{"formula": "2H-aluminium nitride", "case": "+2% equibiaxial strain in (0001)", "xc": "PBE", "strain perpendicular to the (0001) plane [%]": -1.150}
{"formula": "K3Ta2NbO9", "sg": "P4/mmm, no. 123", "case": "(110) in-plane biaxial strain of +2%, no out-of-plane cell relaxation", "xc": "PBEsol", "strain energy per atom [meV/atom]": 13.90, "average in-plane normal stress (+ tensile, − compressive) [GPa]": 8.605}
{"formula": "SnWO5", "sg": "Pm, no. 6", "case": "[001], [010] shear strain component = +4.5%", "xc": "PBEsol", "shortest W–neighbor distance in the first coordination shell [Å]": 1.800, "longest W bond length in the first coordination shell [Å]": 2.047}
{"formula": "ordered Ba0.5Sr0.5TiO3", "sg": "P4/mmm, no. 123", "xc": "PBEsol", "a [Å]": 3.937, "unit-cell parameter c [Å]": 7.868, "mass density [g cm⁻³]": 5.674, "average nearest-neighbor distance ⟨dNN⟩ [Å]": 2.119, "shortest O–neighbor distance in the first coordination shell [Å]": 1.929, "longest O bond length in the first coordination shell [Å]": 2.006}